According to r2SCAN, Al7N2P2Sb3 in R3m has a volume of 20.9 Å³/atom.

According to vdW-DF-cx, ordered Ge0.125Si0.875 in P-4m2 (remark: without LO-TO splitting) has a highest zone-center phonon of 507 cm-1.

At the PBEsol level, ordered Sn0.5Ge0.5 in C2/m (biaxially strained by +1.6% in the (001) plane) shows a density of states within about 0.2 eV of the Fermi level of 0.051 states/eV per atom, an energy relative to the unstrained cell of 4.004 meV/atom and a mean in-plane stress, positive in tension of 1.468 GPa.

According to PBEsol, USn in P4/mmm has an elastic constant C12 of 25.24 GPa, an elastic constant C13 of 84.37 GPa, an elastic constant C33 of 168.0 GPa, an elastic constant C44 of 54.87 GPa, a largest spin moment on one atom of 1.848 μB and a Poisson's ratio (Hill average) of 0.319.

According to LDA, BeO in Fm-3m has a Poisson's ratio (Hill average) of 0.225. In the lab, BeO (hexagonal, P63mc) shows a Poisson's ratio of 0.26 (ceramic, 99.5% pure).

According to mBEEF, C54 titanium digermanide in Fddd (biaxially strained by -0.5% in the (010) plane) has a density of states within about 0.2 eV of the Fermi level of 0.342 states/eV per atom.

According to r2SCAN, Sc2SbSe in R-3m (biaxially strained by -2.4% in the (11-20) plane) has a volume of 22.2 Å³/atom.

At the PET-OMAD-S (machine-learned potential) level, CuTi2Sb3 in P-4m2 shows an elastic constant C44 of 46.79 GPa, a Poisson's ratio (Hill average) of 0.292, a longitudinal speed of sound in a polycrystal of 4.639 km/s, a transverse speed of sound in a polycrystal of 2.515 km/s and an elastic Debye temperature of 312.3 K.

At the HSEsol level, C12H4P2Se2 in P-1 shows a calculated smallest direct gap of 1.502 eV.

At the LDA level, hexagonal tungsten(VI) oxide in P6/mmm shows a calculated smallest direct gap of 1.325 eV. When WO3 (P21/c) is measured, the smallest direct gap is 3.5 eV (direct optical gap, photoelectrochemical).

According to r2SCAN, calcite-type manganese carbonate (under uniaxial strain of -2% in the [0001] direction) has a largest spin moment on one atom of 4.560 μB, an energy relative to the unstrained cell of 1.159 meV/atom and a uniaxial stress, positive in tension of -1.968 GPa. Experimentally, unstrained MnCO3 (calcite, R-3c) has an ordered moment of 5 μB (for Mn).

At the LDA level, FeRhPdGa in F-43m shows a magnetic moment of 0.84 μB/atom.

According to BEEF-vdW, ordered ZrPtTe1.5Se2.5 in Pm (under uniaxial strain of -0.8% in the [010] direction) has a volume of 28.0 Å³/atom.

According to r2SCAN, 2H-ScCuO2 in P63/mmc (+0.75% uniaxial strain along [0001]) has an energy relative to the unstrained cell of 0.677 meV/atom and a uniaxial stress, positive in tension of 2.408 GPa.

At the PBEsol level, ordered ZrNbTa2Si0.5Ge1.5 in I4mm (ε = +1.6% along [001], all other strain components zero) shows a calculated band gap of 0.00 eV.

According to HSE06, hexagonal lithium peroxide (-4.5% equibiaxial strain in (10-10), other strain components zero) has an electron effective mass of 0.93 m_e.